formula; space group; functional; site moments (Ce) [μB]
Na3CeAc2S6; C2/m; r2SCAN+rVV10; 0.99